DFT results

W3V4 (No. 139), (101) surface, 9.1 Å thick layer; v2-sregTM; vacuum work function 4.10 eV
ScYO4 (No. 8); PBEsol; atomic volume 11.6 Å³/atom